crystal	space group	case	theory	remark	result
Ge_Cu defect 1.2 Å below the Cu(110) surface	-	-	BEEF-vdW on rescaled rev-vdW-DF2 geometries	the same calculation in rev-vdW-DF2 missed its lab check on pure metals	reaction energy ΔE for host + Ge(s) → Ge-substituted host + Cu(s) -0.10 eV; segregation energy relative to the equivalent site 3.7 Å below the surface (negative if this site is favored) -0.18 eV
3C-SiC	F-43m	O on C's site, in its lowest form at each charge	hybrid DFT (HSE06)	one charge would lose its carrier to a band; not checked against measurements	(0/+) donor level above the valence band 2.32 eV; pressure coefficient of the energy separation from the VBM up to the (+1/0) level 10 meV/GPa; pressure coefficient of the depth of the (+1/0) charge transition level below the conduction band edge -12 meV/GPa